First-principles data

HSE06 run on Mg6SO3Se2 (space group P1, #1), +3% (100) biaxial strain finished: calculated band gap = 2.49 eV
HSE06 run on HfTiN2O (space group I4mm) finished: calculated band gap = 2.14 eV
evGW@r2SCAN run on potassium hexafluorotantalate (space group R-3m, #166) finished: calculated band gap = 12.33 eV
HSE06 run on ordered Cd0.5Zn0.5S (space group P-4m2, #115) finished: calculated band gap = 2.37 eV